Relaxed structures from a DFT study of Mg on Hf's site next to Sc on Hf's site in HfO2 (P21/c)

They can include metastable forms, forms that only their symmetry keeps from distorting, and reference structures, such as a clean host or a free molecule. Many lattices were held, and may come from another functional. Learned potentials proposed many of the starting structures, and made any amorphous part.

A supercell with the defect (46 Hf, 1 Mg, 96 O and 1 Sc atoms, net moment 1 μB), relaxed in HSE06:
144
Lattice="-4.2489 10.3633 -5.2169 4.2489 10.3633 5.2169 11.0918 -5.1816 -5.2374" pbc="T T T"
Mg 7.556 5.131 -8.964
O 6.177 6.479 -7.896
O 6.629 9.073 -7.76
O 6.597 3.792 -7.711
O 8.813 6.539 -7.416
O 8.479 0.899 -7.055
O 8.481 11.243 -7.061
O 3.355 6.067 -7.039
Hf 5.107 5.004 -6.767
Hf 5.077 10.137 -6.769
Hf 7.279 2.387 -6.326
Hf 2.182 7.562 -6.309
Sc 7.182 7.647 -6.28
O 9.057 -1.728 -6.025
O 3.895 3.484 -5.999
O 8.974 3.587 -6.021
O -1.229 8.663 -6.005
O 3.884 8.658 -6.012
O 8.998 8.678 -6.018
O 10.845 1.245 -5.352
O 10.87 6.403 -5.383
O 5.724 11.629 -5.355
O 5.741 1.257 -5.35
O 0.62 6.449 -5.342
O 5.676 6.433 -5.278
O 10.839 11.579 -5.346
O 0.608 11.65 -5.327
O 6.217 3.925 -5.104
O 1.083 9.129 -5.103
O 6.179 9.123 -5.109
O 8.123 6.735 -4.599
O 8.066 1.707 -4.459
O 8.044 12.047 -4.457
O 2.919 6.902 -4.407
O 2.937 12.086 -4.441
Hf 9.751 2.822 -4.151
Hf 9.726 7.955 -4.196
Hf 9.839 -2.439 -4.108
Hf 4.644 2.808 -4.146
Hf -0.521 8.031 -4.131
Hf 4.65 7.966 -4.139
Hf -0.305 13.226 -4.076
Hf 4.66 13.181 -4.147
Hf 9.741 13.163 -4.147
Hf 6.893 0.207 -3.715
Hf 11.976 0.203 -3.707
Hf 1.743 5.417 -3.711
Hf 6.867 5.406 -3.723
Hf 11.996 5.391 -3.703
Hf 1.806 10.575 -3.712
Hf 6.864 10.574 -3.711
Hf 11.959 10.563 -3.72
Hf 6.884 15.768 -3.707
O 8.579 -0.915 -3.423
O 3.426 4.258 -3.353
O 8.554 4.263 -3.381
O 8.548 9.417 -3.405
O -1.642 9.537 -3.359
O 3.486 9.488 -3.41
O -2.26 12.173 -3.426
O 3.473 14.675 -3.411
O 8.561 14.652 -3.412
O 10.435 6.505 -2.756
O 5.309 1.326 -2.733
O 10.418 1.352 -2.75
O 0.193 6.531 -2.728
O 5.283 6.486 -2.693
O 0.281 11.708 -2.733
O 5.31 11.69 -2.742
O 10.404 11.664 -2.747
O 5.304 16.884 -2.739
O 5.775 -1.33 -2.501
O 5.759 3.841 -2.488
O 0.637 3.861 -2.533
O 10.891 3.859 -2.523
O 0.704 9.027 -2.483
O 5.785 9.007 -2.501
O 10.899 9.023 -2.511
O 0.701 14.224 -2.492
O 5.783 14.208 -2.508
O 7.651 6.118 -1.874
O 7.626 0.887 -1.843
O 2.482 6.002 -1.788
O 12.759 6.069 -1.839
O 2.53 11.226 -1.807
O 7.627 11.245 -1.839
O 2.513 16.436 -1.811
O 2.474 0.892 -1.75
Hf -0.784 10.088 -1.56
Hf 4.204 -0.202 -1.524
Hf 4.197 4.936 -1.512
Hf -0.933 4.983 -1.525
Hf 9.334 4.977 -1.548
Hf 4.233 10.141 -1.529
Hf 9.334 10.133 -1.548
Hf -0.92 15.318 -1.509
Hf 4.23 15.345 -1.538
Hf 1.239 2.434 -1.212
Hf 6.457 2.371 -1.114
Hf 11.541 2.373 -1.108
Hf 1.344 7.525 -1.07
Hf 6.437 7.553 -1.09
Hf 11.582 7.559 -1.099
Hf 1.348 12.726 -1.076
Hf 6.458 12.742 -1.096
Hf 1.296 17.932 -1.068
O 8.137 3.495 -0.798
O 13.219 3.487 -0.816
O 3.054 8.626 -0.806
O 8.139 8.671 -0.78
O 3.044 13.835 -0.814
O 2.993 3.355 -0.665
O -0.077 1.283 -0.124
O 4.877 6.431 -0.107
O 10.006 6.454 -0.132
O 4.885 11.623 -0.132
O 0.288 3.903 0.105
O 5.368 3.946 0.118
O 10.455 3.932 0.095
O 0.254 9.077 0.103
O 5.353 9.109 0.117
O 10.474 9.106 0.098
O 0.237 14.249 0.114
O 5.35 14.301 0.101
O 0.163 19.394 0.062
O 2.076 6.885 0.797
O 7.203 6.9 0.781
O 12.348 6.867 0.769
O 2.078 12.07 0.786
O 7.185 12.069 0.797
O 2.047 17.268 0.804
Hf 3.773 13.182 1.045
Hf 3.785 7.987 1.086
Hf 8.91 8.006 1.074
Hf 6.035 5.442 1.542
Hf 6.004 10.574 1.521
O 2.642 4.302 1.807
O 2.614 9.48 1.823
O 7.712 9.494 1.827
O 2.595 14.673 1.803
O 4.448 6.533 2.502
O 4.436 11.713 2.453
O 4.924 9.047 2.715
Hf 3.37 10.134 3.717
